Calculated properties

harmonic transition-state theory on RPBE//rev-vdW-DF2 run on surface step CH₃CCHC(CH₂)O* + O* → CH₃CCHC(CH)O* + OH* on the (321) face of molybdenum finished: log10 of the site-normalized forward rate constant in s⁻¹ at unit coverages, 200 °C = -3.8, log10 of the site-normalized forward rate constant in s⁻¹ at unit coverages, 300 °C = -0.9, log10 of the site-normalized forward rate constant in s⁻¹ at unit coverages, 400 °C = 1.1, log₁₀(k_−1/s⁻¹), reverse step, per site with θ = 1 for each reacting adsorbate, T = 300 °C = 3.5
harmonic transition-state theory on r²SCAN+rVV10//rev-vdW-DF2 run on the reaction CNH2* → CNH* + H* on Ru(0001) (remark: the same calculation in rev-vdW-DF2 missed its lab check on barriers) finished: log10 of the rate constant of the forward reaction in s⁻¹ at 200 °C = 2.2, log10 of the rate constant of the forward reaction in s⁻¹ at 300 °C = 4.2, log10 of the rate constant of the forward reaction in s⁻¹ at 400 °C = 5.6, log₁₀(k_−1/s⁻¹), reverse step, per site with θ = 1 for each reacting adsorbate, T = 300 °C = 3.7